Computed values

formula	space group	theory	rms group velocity of electrons at the Fermi energy [10⁵ m/s]	plasma frequency along the a axis [eV]	b-axis plasma frequency [eV]	plasma frequency along the c axis [eV]
Sc4FeAl3	P4/mmm	DFT (r2SCAN)	3.79	3.57	3.57	2.70
CrAl<sub>3</sub>	I4/mmm, No. 139	DFT (r2SCAN)	6.46	4.85	4.85	3.18